Simulation summary

Sc2HfZr4Ti (P4/mmm), neutral Ti on the Sc site (Ti_Sc) (next to 4 Hf and 8 Zr), 32-atom cell, from the pure elements / SevenNet-0 (machine-learned potential) / ΔEf: 0.2 eV
MnPt3O8 (R-3m) / r2SCAN+rVV10 (remark: not the ground state) / formation energy from the elements: -0.9 eV atom⁻¹
Ni6AgS8 (R-3), substitutional Br impurity at the S site (Br_S) (next to 1 Ag and 3 Ni), 1 in 16 / DFT (PBEsol) / density of states N(E) averaged over approximately EF ± 0.4 eV: 0.597 states/eV per atom
RhCu3Ga3 (P6_3/m), (0001) face, 6.2 Å film / HISS (remark: doubtful: it includes the strain energy of another functional's geometry) / γ_surf: 1.1 J/m2